{"formula": "stack of ZrO2 (monoclinic, (010) orientation) between TiN(001) electrodes with its oxygen content raised by 5.5 atoms/nm²", "case": "Zr atom (bonded to 8 O at 2.08 to 2.51 Å; 2.1 Å from the defect's centre; 3.1 Å into the monoclinic ZrO2(010) from the electrode's outer plane) at an O vacancy (2.0 Å into the monoclinic ZrO2(010) from the electrode's outer plane) in a stack", "xc": "PBEsol ΔSCF on r2SCAN geometries", "remark": "atoms' shifts narrowly missed their lab check; one small model of the interface; includes a wider rearrangement of the stack; atoms move off their sites; the defect has rebonded away from its first site; without the defect, a final state screened by an electron from the metal, up to 1 eV under the poorly screened one; a final state screened by an electron from the metal, up to 1 eV under the poorly screened one", "core-level Zr 3d binding-energy shift (relative to the same atom without the defect) [eV]": 0.11, "initial-state part of the Zr 3d shift (relative to the same atom without the defect) [eV]": 0.17, "final-state (screening) part of the Zr 3d shift (relative to the same atom without the defect) [eV]": -0.06}
{"formula": "orthorhombic Hf0.5Zr0.5O2 between TiN(111) electrodes with 5.6 more O per nm²", "case": "Zr atom (bonded to 6 O at 2.05 to 2.31 Å; 2.2 Å from the defect's centre; 2.8 Å into the orthorhombic Hf0.5Zr0.5O2 from the electrode's outer plane that the polarization points away from) at an O vacancy (1.3 Å outside the electrode's outer plane that the polarization points away from) in a stack", "xc": "PBEsol ΔSCF on r2SCAN geometries", "remark": "atoms' shifts narrowly missed their lab check; one small model of the interface; the oxide has a head-to-head domain wall; without the defect, a final state screened by an electron from the metal, up to 1 eV under the poorly screened one; a final state screened by an electron from the metal, up to 1 eV under the poorly screened one", "core-level Zr 3d binding-energy shift (relative to the same atom without the defect) [eV]": -0.41, "initial-state part of the Zr 3d shift (relative to the same atom without the defect) [eV]": -0.23, "final-state (screening) part of the Zr 3d shift (relative to the same atom without the defect) [eV]": -0.18}